Within PET-OMAD-S (machine-learned potential), TaMoCN [No. 160] is found to have a formation energy per atom of -0.59 eV/atom.
SrMgAgAl2 intermetallic [No. 44] was studied in SevenNet-l3i5 (machine-learned potential), where its formation energy per atom equals -0.26 eV/atom.
Within rSCAN, the magnesium zinc sulfide MgZn2S3 [No. 156] is found to have a formation energy per atom of -1.21 eV/atom.
Within MACE-MPA-0 (machine-learned potential), TiGaAl intermetallic [No. 129] is found to have a formation energy per atom of -0.36 eV/atom.
Within r2SCAN+SOC, ordered Ge0.8Si0.2 [No. 160] is found to have a formation energy per atom of 0.01 eV/atom.
Mg3CdS4 [P-43m] was studied in DFT-PBEsol, where its formation energy per atom equals -1.23 eV/atom.
Within DFT-r2SCAN, K3H2Cl [No. 164] is found to have a formation energy per atom of -0.93 eV/atom.
Within AM05, ZnPb2S3 [Immm] (remark: doubtful: it includes the strain energy of another functional's geometry) is found to have a formation energy per atom of -0.41 eV/atom.
Within DFT (LDA), the rubidium potassium zinc arsenide RbKZn2As2 [No. 164] is found to have a formation energy per atom of -0.45 eV/atom.
AlIn3Se4 [Pm-3m] was studied in DFT-HSE06, where its formation energy per atom equals -0.43 eV/atom.
Within DFT (LDA), Mg3PCl3 [No. 221] is found to have a formation energy per atom of -1.56 eV/atom.
ZrW2S5Se [No. 8] was studied in DFT-HSE06 (remark: doubtful: it includes the strain energy of another functional's geometry), where its formation energy per atom equals -0.92 eV/atom.